Simulation summary

HSE06 predicts that VSi2 in #62 has an average DOS within approximately ±0.4 eV of the Fermi level of 0.433 states/eV per atom.

SG4 gives V12As3P in #202 (remark: doubtful: the average over energy may be far from the value at the Fermi level itself, and can even change the other way) an average DOS within approximately ±0.4 eV of the Fermi level of 0.785 states/eV per atom.

r2SCAN predicts that BaFeNiP2 in #22 has an average DOS within approximately ±0.4 eV of the Fermi level of 0.513 states/eV per atom, a Voigt–Reuss–Hill shear modulus of 45.92 GPa, an aggregate Young's modulus Y (VRH) of 114.6 GPa, a largest local spin magnetic moment μ_spin of 2.339 Bohr magnetons, a Voigt-Reuss-Hill Poisson ratio ν_VRH of 0.248 and a longitudinal acoustic velocity (polycrystalline average) of 4.949 km/s.

OFR2 gives NbTe2 in Pa-3 an average DOS within approximately ±0.4 eV of the Fermi level of 1.335 states/eV per atom.

r2SCAN predicts that Sn3Ge7Si2 in #8 (+2% biaxial strain in the (010) plane, other dimensions held) has an average DOS within approximately ±0.4 eV of the Fermi level of 0.115 states/eV per atom, a ΔE vs. the undeformed cell of 9.577 meV per atom and a half-trace of the in-plane stress tensor (compression negative) of 3.006 GPa.

OFR2 predicts that PbSi7C3Ge5 in #160 (at 4 GPa) has an average DOS within approximately ±0.4 eV of the Fermi level of 0.113 states/eV per atom.

rev-vdW-DF2 predicts that SnPt4S7Se3 in #156 has an average DOS within approximately ±0.4 eV of the Fermi level of 0.143 states/eV per atom.

WC gives CrWCo10 in #8 (remark: doubtful) an average DOS within approximately ±0.4 eV of the Fermi level of 1.178 states/eV per atom, a spin polarization near E_F of -15.17 % and a largest local spin magnetic moment μ_spin of 1.394 Bohr magnetons.

PBEsol predicts that Ga3B3As4Bi2 in #156 (on the lattice of Ga3B3As4Sb2) has an average DOS within approximately ±0.4 eV of the Fermi level of 0.187 states/eV per atom.

r2SCAN gives BaAg2SnSe4 in #82 (remark: doubtful: the cell's symmetry or starting geometry may have kept it from a lower structure) an average DOS within approximately ±0.4 eV of the Fermi level of 0.409 states/eV per atom and an energy difference ΔE with respect to the I-42m ordered configuration of 141.8 meV per atom.

HSE06 gives Sr6LiMgIn4 in #12 an average DOS within approximately ±0.4 eV of the Fermi level of 0.607 states/eV per atom.

PBEsol predicts that GdY3Cu2O8 in #38 (-1% uniaxial strain along [010]) has an average DOS within approximately ±0.4 eV of the Fermi level of 0.117 states/eV per atom, a spin polarization near E_F of 6.39 %, a largest local spin magnetic moment μ_spin of 6.836 Bohr magnetons, a ΔE vs. the undeformed cell of 1.324 meV per atom and a uniaxial stress (+ tensile, − compressive) of -3.487 GPa.

PBEsol predicts that Mg2VTaN4 in #10 has an average DOS within approximately ±0.4 eV of the Fermi level of 0.411 states/eV per atom and a largest local spin magnetic moment μ_spin of 0.853 Bohr magnetons.

HSE06 predicts that In13C2 in #166 has an average DOS within approximately ±0.4 eV of the Fermi level of 0.291 states/eV per atom.

r2SCAN predicts that Fe3Pt12Al in P4/mmm (+2.25% biaxial strain in the (001) plane, other dimensions held) has an average DOS within approximately ±0.4 eV of the Fermi level of 0.693 states/eV per atom, a spin polarization near E_F of -2.75 % and a largest local spin magnetic moment μ_spin of 3.592 Bohr magnetons.

PBEsol predicts that Fe2Rh5Pd in #139 has an average DOS within approximately ±0.4 eV of the Fermi level of 1.154 states/eV per atom and a largest local spin magnetic moment μ_spin of 2.845 Bohr magnetons.